DFT results

LDA run on iridium silicide (Ir2Si) (space group Pnma), (001) surface, t_film = 15.3 Å finished: mean density of states in a window of roughly ±0.2 eV centred on EF = 0.564 states/eV per atom
PBEsol run on Sr6IrRh intermetallic (space group Amm2) finished: mean density of states in a window of roughly ±0.4 eV centred on EF = 0.593 states/eV per atom
r²SCAN run on Ca2AgCu2 intermetallic (space group C2/c), (100) surface, t_film = 14.2 Å finished: avg. NN distance rNN = 2.686 Å, film thickness t from the outermost nuclear positions = 12.44 Å, smallest interatomic separation = 2.469 Å
HSE06 run on MgAgAs-type ErPtSb finished: net magnetic moment μ = 1.0 μB/atom